| compound | space group | case | method | result |
|---|---|---|---|---|
| In3B2NP4 | R3m | - | vdW-DF3-opt1 | electronic density of states near the Fermi level (within about 0.2 eV) 0.091 states/eV per atom |
| Zr5Zn | P-62m | +1.5% shear strain between [1-100] and [11-20] | PBEsol | electronic density of states near the Fermi level (within about 0.2 eV) 0.973 states/eV per atom; strain energy 0.686 meV atom⁻¹; shear stress τ 0.682 GPa |
| niobium titanium silicide (NbTi3Si4) | Pm, monoclinic | - | r2SCAN | electronic density of states near the Fermi level (within about 0.2 eV) 0.471 states/eV per atom |
| lutetium zirconium nitride (LuZr3N4) | Pm-3m, cubic | - | LDA | electronic density of states near the Fermi level (within about 0.2 eV) 0.275 states/eV per atom |
| intermetallic Nb5V | Cmmm, orthorhombic | - | r2SCAN | electronic density of states near the Fermi level (within about 0.2 eV) 1.525 states/eV per atom |
| scandium nickel germanide (Sc2Ni2Ge) | Immm, orthorhombic | - | LDA | electronic density of states near the Fermi level (within about 0.2 eV) 0.711 states/eV per atom |
| Ti6Ge2Si | P-62m, hexagonal | - | optPBE-vdW | electronic density of states near the Fermi level (within about 0.2 eV) 0.614 states/eV per atom |
| vanadium gallium silicide (V4GaSi) | P4/mmm, tetragonal | - | SCAN | electronic density of states near the Fermi level (within about 0.2 eV) 0.694 states/eV per atom |
| silver gallium telluride (AgGaTe2) | P3m1, trigonal | in the InGaTe2 lattice | SOGGA11 | electronic density of states near the Fermi level (within about 0.2 eV) 0.712 states/eV per atom |
| Ag2AuCu | P4/mmm | - | r²SCAN+D3(BJ) | electronic density of states near the Fermi level (within about 0.2 eV) 0.251 states/eV per atom; Fermi-surface average of v_F 10.57 10⁵ m/s |
| Sn4S5 | I4/m | - | r²SCAN+D3(BJ) | electronic density of states near the Fermi level (within about 0.2 eV) 0.379 states/eV per atom |
| Ru2Pt | I4/mmm | - | LDA | electronic density of states near the Fermi level (within about 0.2 eV) 0.889 states/eV per atom; Fermi-surface average of v_F 5.363 10⁵ m/s |
| intermetallic PdAl3 | P2_1/m, monoclinic | - | r2SCAN | electronic density of states near the Fermi level (within about 0.2 eV) 0.306 states/eV per atom |
| Ag2Cu | P63/mmc | on the lattice of Pt2Cu | r²SCAN-L | electronic density of states near the Fermi level (within about 0.2 eV) 0.264 states/eV per atom |
| La2Cu2GeSi | P4mm, tetragonal | - | optB88-vdW | electronic density of states near the Fermi level (within about 0.2 eV) 0.550 states/eV per atom |
| intermetallic YPt5Al2 | I4/mmm, tetragonal | - | vdW-DF3-opt2 | electronic density of states near the Fermi level (within about 0.2 eV) 0.224 states/eV per atom |